Ti2TaCo (#123)
functional: r2SCAN+rVV10
largest local moment: 1.31 Bohr magnetons
magnetization: 0.14 T
magnitude of the spin polarization at the Fermi level: 10 %
energy change from FM to the most stable non-FM ordering: 13 meV per magnetic atom

CuNiV4O12 (#2)
functional: r2SCAN+U
largest local moment: 1.68 Bohr magnetons
magnetization: 0.00 T
energy change from FM to the most stable non-FM ordering: -1 meV per magnetic atom